Computed values

Q: What does LAK on r²SCAN geometries give for an O atom (bonded to 1 Ga and 3 Zn; to 1 Ga and 2 Zn without the defect; 2.58 Å from the defect) at an O vacancy holding two H (charge 0; as two H on metals; the missing O was bonded to 1 In, 1 Ga and 2 Zn; nearest metals In at 1.9 Å, Zn at 2.4 Å, Zn at 2.4 Å, Ga at 2.7 Å and Zn at 3.4 Å) in amorphous In-Ga-Zn oxide (In:Ga:Zn = 1:1:2) (remark: such values missed their lab check; a learned potential made the glass; includes a lasting rearrangement of the glass)?
A: The quadrupole coupling C_Q of ¹⁷O is 2.03 MHz.

Q: What does HSE06 on r²SCAN geometries give for an O atom (bonded to 2 In and 1 Zn; 3.25 Å from the defect) at interstitial H (charge -1; as H on metal; nearest metals In at 1.8 Å, In at 1.9 Å, Zn at 2.6 Å, Ga at 2.8 Å and In at 3.4 Å) in low-density amorphous InGaZnO₄ (5.24 g/cm³) (remark: such values missed their lab check; a learned potential made the glass; usually not the lowest form at this charge; includes a lasting rearrangement of the glass)?
A: The quadrupole coupling C_Q of ¹⁷O is 4.72 MHz.

Q: What does harmonic transition-state theory on RPBE//rev-vdW-DF2 give for the dissociation of adsorbed CH₃CH₂CH₂CH into adsorbed CH₃CH₂CH₂C and H on Ru(101̄1)?
A: The log10 of the forward rate constant in s⁻¹ (200 °C) is 10.3, the log10 of the forward rate constant in s⁻¹ (300 °C) is 10.8, the log10 of the forward rate constant in s⁻¹ (400 °C) is 11.2 and the log10 of the backward rate constant in s⁻¹ (300 °C, per site at unit coverages) is 3.8.

Q: What does LC-ωPBE-D3(BJ)/SMD//B3LYP-D4 give for the hydrolysis of the Si–O bond in SiH₂(OH)–OSiH₃ (hydrogen silsesquioxane cluster model) in water (3 additional explicit water molecules, pure water, associative mechanism) (remark: this method missed its lab check)?
A: The Gibbs energy of the reactant complex relative to the separated reactants (25 °C) is 16.4 kJ/mol, the Gibbs energy of the intermediate relative to the separated reactants (adduct, 25 °C) is 84.9 kJ/mol and the Gibbs energy of the product complex relative to the separated reactants (25 °C) is 25.4 kJ/mol.